First-principles data

When Cu2O3Sr in Cmmm, orthorhombic is calculated with HSE06, the computed energy band gap is 3.0 eV.
We ran r²SCAN on Al3Co4Si in P4/mmm, tetragonal and found that its d ln M/d ln V is 1.56 and its incompressibility K is 203 GPa.